Within GGA-PBE, GaTlZnO<sub>4</sub> [R3m] is found to have a bulk modulus of 140 GPa.
WTiSi<sub>4</sub> [Amm2] (-1.2% (001) biaxial strain) was studied in r²SCAN, where its density of states within about 0.2 eV of the Fermi level equals 0.555 states/eV per atom, its energy relative to the unstrained cell equals 3.235 meV/atom and its mean in-plane stress, positive in tension equals -2.830 GPa.
Within r²SCAN, Y2GeSiO7 [Cm] (+1% biaxial strain in the (010) plane) (remark: doubtful) is found to have a hole mass (harmonic mean over directions) of 2.598 m_e.
BiAlPb<sub>2</sub>O<sub>6</sub> [Fm-3m] (under 8 GPa pressure) was studied in GGA-PBEsol, where its mean electron mass equals 0.25 m_e.
SnCdO<sub>2</sub> [P2<sub>1</sub>/m] (under 3 GPa pressure) was studied in vdW-DF-cx, where its volume equals 16.3 Å³/atom.
Within r²SCAN, VGeSi [Fdd2] (+1.5% uniaxial strain along [100]) is found to have a lattice constant a of 4.709 Å, a lattice constant b of 8.446 Å, a lattice constant c of 8.218 Å, a density of 6.164 g/cm³, a mean distance to the nearest neighbour of 2.502 Å and a shortest distance from Ge to its first shell of neighbours of 2.495 Å.
TiZrSr<sub>2</sub>O<sub>6</sub> [P4/mmm] was studied in GGA-PBEsol (remark: doubtful), where its mean electron mass equals 0.66 m_e.
Within GGA-PBEsol, ZnSc2S4 [Fd-3m] is found to have a mean electron mass of 0.24 m_e.